Computed values

Crystal & Case & Theory & Remark & Result \\
\hline
180° (010) wall between ferroelectric domains of Pca21 orthorhombic Hf$_{0.625}$Zr$_{0.375}$O$_2$ & with the tetragonal pattern reversed and the polar layers in register, which is locally Pbca, one random arrangement of 168 sites & HSE06 on r²SCAN+rVV10 geometries & not checked against measurements & domain wall energy per unit area -14 mJ/m² \\
(11-20) 180° domain wall in wurtzite Al$_{0.083}$In$_{0.917}$N & the armchair inversion boundary, one random arrangement of 240 sites & r²SCAN on r²SCAN+rVV10 geometries & not checked against measurements & domain wall energy per unit area 252 mJ/m²; average activation energy per unit wall area for moving a flat domain wall by one step 223 mJ/m² \\